## the aqueous cleavage of the Si-O bond of Si(OH)3-OSi(OH)F2 (a cluster model of SiO2) by F⁻, 3 further explicit waters, etchant at 1 mol/L, associative path
ωB97M-V/SMD//B3LYP-D4 results
remark: this method missed its lab check
ΔE_elec of the reactant complex vs. separated reactants: -89.6 kJ/mol
ΔE‡_el (separated reactants → TS1, Si-F bond formation): -57.8 kJ/mol
ΔE_el(separated reactants → intermediate adduct): -91.3 kJ/mol
electronic energy of the second saddle point (Si-O breaking) relative to the separated-reactant asymptote: -55.7 kJ/mol
ΔE_el(separated reactants → product complex): -77.2 kJ/mol

## the aqueous cleavage of the Si-C bond of Si(OH)3-CH2SiH3 (a cluster model of SiC or SiCO) by F⁻, 2 further explicit waters, etchant at 1 mol/L, associative path
ωB97M-V/SMD//B3LYP-D4 results
remark: this method missed its lab check
ΔE_elec of the reactant complex vs. separated reactants: -67.2 kJ/mol
ΔE‡_el (separated reactants → TS1, Si-F bond formation): -26.4 kJ/mol
ΔE_el(separated reactants → intermediate adduct): -45.6 kJ/mol
relative electronic energy of transition state 2 (Si-C scission and H transfer, separated reactants as zero): 62.7 kJ/mol
ΔE_el(separated reactants → product complex): -118.2 kJ/mol

## the aqueous cleavage of the Si-O bond of Si(OH)3-OSi(OH)3 (a cluster model of SiO2) by HF, 3 further explicit waters, etchant at 1 mol/L, associative path
ωB97M-V/SMD//B3LYP-D4 results
remark: this method missed its lab check
ΔE_elec of the reactant complex vs. separated reactants: -57.0 kJ/mol
ΔE‡_el (separated reactants → TS1, Si-F bond formation): -16.6 kJ/mol
ΔE_el (separated reactants → INT1 adduct): -46.9 kJ/mol
electronic energy of the second saddle point (H transfer) relative to the separated-reactant asymptote: -35.1 kJ/mol
INT2 (adduct) electronic energy relative to infinitely separated reactants: -39.8 kJ/mol
electronic energy of the third transition state (Si–O bond breaking) with respect to the separated reactants: -35.1 kJ/mol

## aqueous V-O scission with OH⁻ as the etching species (VO(OH)₂-OVO(OH)₂ cluster for V₂O₅), hydrolysis in 1 M etchant with 3 extra explicit solvent waters
ωB97M-V/SMD//B3LYP-D4 results
remark: this method missed its lab check; includes the metal's uptake of water; the metal may hold too few waters; forms with a further bridge, which can be much lower, were left out
ΔE_elec of the reactant complex vs. separated reactants: -160.1 kJ/mol
electronic energy change from isolated reactants to the transition state for vanadium–oxygen bond cleavage: -108.9 kJ/mol
ΔE_el(separated reactants → product complex): -125.2 kJ/mol

## aqueous Si-O scission with HF₂⁻ as the etching species (Si(OH)₃-OSi(OH)₃ cluster for SiO₂), 6 extra explicit H2O, [etchant] = 1 M, associative pathway
ωB97M-V/SMD//B3LYP-D4 results
remark: this method missed its lab check
ΔE_elec of the reactant complex vs. separated reactants: -74.5 kJ/mol
ΔE‡_el (separated reactants → TS1, Si-F bond formation): -33.1 kJ/mol
ΔE_el(separated reactants → intermediate adduct): -67.0 kJ/mol
relative electronic energy of transition state 2 (Si-O scission and H transfer, separated reactants as zero): -34.2 kJ/mol
ΔE_el(separated reactants → product complex): -63.9 kJ/mol

## aqueous cleavage of the Ge-O bond of Ge(OH)3-OSiH3 (a cluster model of SiGe's oxide) by two HF, associative route in 1 M pre-associated etchant with 3 extra explicit solvent waters
ωB97M-V/SMD//B3LYP-D4 results
remark: this method missed its lab check
ΔE_elec of the reactant complex vs. separated reactants: -39.7 kJ/mol
electronic energy of TS1 (Ge–F bond formation and H transfer) relative to the separated reactants: -34.9 kJ/mol
ΔE_el (separated reactants → INT1 adduct): -55.8 kJ/mol
electronic energy of the second transition state (2 hydrogen transfers) with respect to the isolated reactants: -46.6 kJ/mol
INT2 (adduct) electronic energy relative to infinitely separated reactants: -71.4 kJ/mol
electronic energy of the third transition state relative to the separated reactants (Ge-F forms and H transfer): -36.9 kJ/mol

## the aqueous oxidation of the Ge-Si bond of Ge(GeH3)2(OH)-SiH3 (a cluster model of SiGe) by peracetic acid, 3 further explicit waters, etchant at 1 mol/L, multistep oxidation
ωB97M-V/SMD//B3LYP-D4 results
remark: this method missed its lab check
ΔE_elec of the reactant complex vs. separated reactants: -44.5 kJ/mol
electronic energy of the intermediate relative to the separated reactants (with the bond whole): -8.4 kJ/mol
electronic energy of the second transition state relative to the separated reactants (Ge-O forms, Ge-Si breaks and O-O breaks): 8.4 kJ/mol
ΔE_el(separated reactants → product complex): -499.9 kJ/mol

## oxidation by aqueous H₂O₂ of the Si–Si bond in silicon modeled as a SiH₂(SiH₃)–SiH₃ cluster, reactants plus 3 explicit H2O, etchant conc. 1 M, multistep oxidative route
ωB97M-V/SMD//B3LYP-D4 results
remark: this method missed its lab check
ΔE_elec of the reactant complex vs. separated reactants: -19.3 kJ/mol
electronic energy of the first saddle point (Si–O bond making with 2 H transfers) relative to the separated-reactant asymptote: 63.1 kJ/mol
electronic energy of the intermediate relative to the separated reactants (with the bond whole): 57.5 kJ/mol
electronic energy of the second transition state relative to the separated reactants (Si-O forms, Si-Si breaks, O-O breaks and H transfer): 82.8 kJ/mol
ΔE_el(separated reactants → product complex): -520.0 kJ/mol

## aqueous H₂O₂ etch step on an oxidized Nb nitride surface (cluster NbO(OH)₂-NHNbO(OH)₂, Nb-N bond broken, O-O bond kept), with 3 extra explicit water molecules and 1 M etchant, route where the new group first attaches to the metal
ωB97M-V/SMD//B3LYP-D4 results
remark: this method missed its lab check; includes the metal's uptake of water; the metal may hold too few waters; forms with a further bridge, which can be much lower, were left out
ΔE_elec of the reactant complex vs. separated reactants: -132.7 kJ/mol
ΔE‡_el (separated reactants → TS1, Nb-O bond formation): -128.5 kJ/mol
electronic energy change from the separated reactants to the first intermediate (metal bearing a new group other than water, bond still intact): -139.2 kJ/mol
electronic energy of the second saddle point (H transfer) relative to the separated-reactant asymptote: -110.6 kJ/mol
second-intermediate electronic energy (bond not yet cleaved, incoming non-water group coordinated to the metal, zero at infinitely separated reactants): -123.4 kJ/mol
ΔE_el(separated reactants → product complex): -222.4 kJ/mol

## HF-mediated Si–O bond scission in the SiO₂ model cluster Si(OSiH₃)F₂-OSiH₃ in water, 4 extra explicit H2O, [etchant] = 1 M, associative pathway
ωB97M-V/SMD//B3LYP-D4 results
remark: this method missed its lab check
ΔE_elec of the reactant complex vs. separated reactants: -32.6 kJ/mol
ΔE‡_el (separated reactants → TS1, Si-F bond formation): -39.6 kJ/mol
ΔE_el (separated reactants → INT1 adduct): -65.1 kJ/mol
TS2 electronic energy referenced to the free reactants (Si-O bond-forming step): -29.3 kJ/mol
INT2 (adduct) electronic energy relative to infinitely separated reactants: -49.3 kJ/mol
ΔE(TS3, H transfer) relative to isolated reactants: -45.6 kJ/mol

## HF-mediated B–O bond scission in the B₂O₃ model cluster B(OH)₂-OB(OH)₂ in water, 3 extra explicit H2O, [etchant] = 1 M, associative pathway
ωB97M-V/SMD//B3LYP-D4 results
remark: this method missed its lab check
ΔE_elec of the reactant complex vs. separated reactants: -30.5 kJ/mol
electronic energy of TS1 (B–F bond formation and H transfer) relative to the separated reactants: -7.1 kJ/mol
ΔE_el (separated reactants → INT1 adduct): -43.4 kJ/mol
electronic energy of the second saddle point (H transfer) relative to the separated-reactant asymptote: -25.2 kJ/mol
INT2 (adduct) electronic energy relative to infinitely separated reactants: -31.0 kJ/mol
electronic energy of the third transition state (B–O bond breaking) with respect to the separated reactants: -27.3 kJ/mol

## aqueous Si(OH)₂F-CH₂SiH₃ + HF₂⁻ reaction (Si-C bond broken, SiC or SiCO cluster model), 3 extra explicit H2O, [etchant] = 1 M, associative pathway
ωB97M-V/SMD//B3LYP-D4 results
remark: this method missed its lab check
ΔE_elec of the reactant complex vs. separated reactants: -54.9 kJ/mol
electronic energy of TS1 (Si–F bond formation and H transfer) relative to the separated reactants: 5.1 kJ/mol
ΔE_el(separated reactants → intermediate adduct): -46.6 kJ/mol
relative electronic energy of transition state 2 (Si-C scission and H transfer, separated reactants as zero): 78.8 kJ/mol
ΔE_el(separated reactants → product complex): -162.5 kJ/mol

## aqueous Ge-Si scission with NH₂O⁻ as the etching species (Ge(SiH₃)(OH)₂-SiH₃ cluster for SiGe), 3 extra explicit H2O, [etchant] = 1 M, associative pathway
ωB97M-V/SMD//B3LYP-D4 results
remark: this method missed its lab check
ΔE_elec of the reactant complex vs. separated reactants: -66.0 kJ/mol
electronic energy of TS1 (Ge–O bond formation and H transfer) relative to the separated reactants: -40.1 kJ/mol
ΔE_el (separated reactants → INT1 adduct): -65.5 kJ/mol
electronic energy of the second saddle point (Ge-Si breaking) relative to the separated-reactant asymptote: 6.6 kJ/mol
ΔE_el(separated reactants → IM2, bond broken and new group on the central atom): 0.1 kJ/mol
ΔE(TS3, H transfer) relative to isolated reactants: 22.2 kJ/mol

## oxidation of the Si–Ge bond in the SiGe cluster model SiHF₂-GeH₃ by HO₂⁻ in water, reactants plus 3 explicit H2O, etchant conc. 1 M, multistep oxidative route
ωB97M-V/SMD//B3LYP-D4 results
remark: this method missed its lab check
ΔE_elec of the reactant complex vs. separated reactants: -32.0 kJ/mol
ΔE_el(separated reactants → intermediate adduct): -113.3 kJ/mol
electronic energy of the second transition state relative to the separated reactants (Ge-O forms, Si-Ge breaks, O-O breaks and H transfer): -70.6 kJ/mol
ΔE_el(separated reactants → product complex): -592.3 kJ/mol

## HF-assisted hydrolysis of the Si–Cl bond in SiH₃-Cl in aqueous solution, 3 extra explicit H2O, [etchant] = 1 M, associative pathway
ωB97M-V/SMD//B3LYP-D4 results
remark: this method missed its lab check
ΔE_elec of the reactant complex vs. separated reactants: -20.5 kJ/mol
ΔE_el(separated reactants → intermediate adduct): -29.9 kJ/mol
electronic energy of the second transition state (Si–Cl bond breaking with 4 hydrogen transfers) with respect to the isolated reactants: -12.0 kJ/mol
ΔE_el(separated reactants → product complex): -46.8 kJ/mol

## HBr-mediated Ga–P bond scission in the GaP model cluster GaCl₂(H₂O)-PH₂ in water, 3 additional explicit water molecules, 1 M preassociated etchant, incoming ligand binds to the metal first
ωB97M-V/SMD//B3LYP-D4 results
remark: this method missed its lab check; includes the metal's uptake of water; the metal may hold too few waters
ΔE_elec of the reactant complex vs. separated reactants: -44.8 kJ/mol
electronic energy of the first transition state relative to the separated reactants (H transfer): -3.0 kJ/mol
electronic energy of the first intermediate relative to the separated reactants (with the bond whole and no new group other than water on the metal): -39.5 kJ/mol
TS2 electronic energy referenced to the free reactants (Ga-Br bond-forming step): -33.7 kJ/mol
second-intermediate electronic energy (bond not yet cleaved, incoming non-water group coordinated to the metal, zero at infinitely separated reactants): -60.2 kJ/mol
electronic energy of the third transition state (Ga–P bond breaking) with respect to the separated reactants: -59.7 kJ/mol

## cleavage of the Si–O bond in the borosilicate glass model cluster Si(OH)₃–OB(OH)₂ by aqueous F⁻, 3 extra explicit H2O, [etchant] = 1 M, associative pathway
ωB97M-V/SMD//B3LYP-D4 results
remark: this method missed its lab check
ΔE_elec of the reactant complex vs. separated reactants: -70.7 kJ/mol
ΔE‡_el (separated reactants → TS1, Si-F bond formation): -44.9 kJ/mol
ΔE_el(separated reactants → intermediate adduct): -76.9 kJ/mol
electronic energy of the second saddle point (Si-O breaking) relative to the separated-reactant asymptote: -36.4 kJ/mol
ΔE_el(separated reactants → product complex): -60.4 kJ/mol

## the aqueous oxidation of the Si-Si bond of SiH2(OH)-SiH2PH2 (a cluster model of phosphorus-doped silicon) by HO2⁻, 3 further explicit waters, etchant at 1 mol/L, multistep oxidation
ωB97M-V/SMD//B3LYP-D4 results
remark: this method missed its lab check
ΔE_elec of the reactant complex vs. separated reactants: -67.4 kJ/mol
ΔE‡_el (separated reactants → TS1, Si-O bond formation): -45.1 kJ/mol
ΔE_el(separated reactants → intermediate adduct): -67.0 kJ/mol
electronic energy of the second transition state relative to the separated reactants (Si-O forms, Si-Si breaks, O-O breaks and H transfer): -49.8 kJ/mol
ΔE_el(separated reactants → product complex): -612.8 kJ/mol

## cleavage of the Si–H bond in the SiGe cluster model Si(GeH₃)₂(SiH₃)-H by aqueous F⁻, 3 extra explicit H2O, [etchant] = 1 M, associative pathway
ωB97M-V/SMD//B3LYP-D4 results
remark: this method missed its lab check
ΔE_elec of the reactant complex vs. separated reactants: -24.2 kJ/mol
ΔE‡_el (separated reactants → TS1, Si-F bond formation): -10.4 kJ/mol
ΔE_el(separated reactants → intermediate adduct): -14.5 kJ/mol
electronic energy of TS2 (Si–H bond cleavage and H transfer) relative to separated reactants: 69.6 kJ/mol
ΔE_el(separated reactants → product complex): -49.0 kJ/mol

## aqueous-phase Ge–H bond breaking induced by HF₂⁻ in the Ge(SiH₃)₂F–H cluster representing SiGe, reactants plus 3 explicit H2O, etchant conc. 1 M, direct non-adduct route
ωB97M-V/SMD//B3LYP-D4 results
remark: this method missed its lab check
ΔE_elec of the reactant complex vs. separated reactants: -41.4 kJ/mol
electronic energy of the transition state relative to the separated reactants (2 Ge-F bonds form, Ge-H breaks and H transfer): 66.0 kJ/mol
ΔE_el(separated reactants → product complex): -51.7 kJ/mol

## aqueous Si-N scission with HF₂⁻ as the etching species (Si(CH₃)₂(NH₂)-NHSiH₃ cluster for SiCN), 3 extra explicit H2O, [etchant] = 1 M, associative pathway
ωB97M-V/SMD//B3LYP-D4 results
remark: this method missed its lab check
ΔE_elec of the reactant complex vs. separated reactants: -57.9 kJ/mol
ΔE‡_el (separated reactants → TS1, Si-F bond formation): -29.4 kJ/mol
ΔE_el (separated reactants → INT1 adduct): -90.5 kJ/mol
electronic energy of the second transition state (2 hydrogen transfers) with respect to the isolated reactants: -9.4 kJ/mol
INT2 (adduct) electronic energy relative to infinitely separated reactants: -13.3 kJ/mol
electronic energy of the third transition state (Si–N bond breaking with hydrogen transfer) with respect to the isolated reactants: -13.7 kJ/mol

## the aqueous cleavage of the Si-O bond of Si(OH)2-O in the ring Si(OH)2O(Si(OH)2O) (a cluster model of strained SiO2) by water (helped by H3PO4), 3 further explicit waters, etchant at 1 mol/L, associative path
ωB97M-V/SMD//B3LYP-D4 results
remark: this method missed its lab check
ΔE_elec of the reactant complex vs. separated reactants: -51.4 kJ/mol
ΔE‡_el (separated reactants → TS1, Si-O bond formation): -42.8 kJ/mol
ΔE_el (separated reactants → INT1 adduct): -69.7 kJ/mol
electronic energy of the second saddle point (H transfer) relative to the separated-reactant asymptote: -52.8 kJ/mol
INT2 (adduct) electronic energy relative to infinitely separated reactants: -53.2 kJ/mol
electronic energy of the third transition state (Si–O bond breaking with hydrogen transfer) with respect to the isolated reactants: -53.9 kJ/mol

## H₂SO₄-mediated Si–O bond scission in the SiO₂ model cluster Si(OSiH₃)F₂-OSiH₃ in water, associative route in 1 M pre-associated etchant with 3 extra explicit solvent waters
ωB97M-V/SMD//B3LYP-D4 results
remark: this method missed its lab check
ΔE_elec of the reactant complex vs. separated reactants: -31.0 kJ/mol
ΔE‡_el (separated reactants → TS1, Si-O bond formation): -14.2 kJ/mol
ΔE_el (separated reactants → INT1 adduct): -18.6 kJ/mol
electronic energy of the second saddle point (H transfer) relative to the separated-reactant asymptote: 4.4 kJ/mol
INT2 (adduct) electronic energy relative to infinitely separated reactants: -3.4 kJ/mol
electronic energy of the third transition state (Si–O bond breaking with hydrogen transfer) with respect to the isolated reactants: 0.8 kJ/mol

## Y-O hydrolysis step in acidic wet etching of Y₂O₃ (modeled by the Y(OH)₂(H₂O)-OY(OH)₂(H₂O) cluster) with aqueous H₃O⁺, hydrolysis in 1 M etchant with 3 extra explicit solvent waters
ωB97M-V/SMD//B3LYP-D4 results
remark: this method missed its lab check; includes the metal's uptake of water; the metal may hold too few waters; forms with a further bridge, which can be much lower, were left out
ΔE_elec of the reactant complex vs. separated reactants: -215.5 kJ/mol
electronic energy change from isolated reactants to the transition state for yttrium–oxygen bond cleavage: -175.4 kJ/mol
ΔE_el(separated reactants → product complex): -184.4 kJ/mol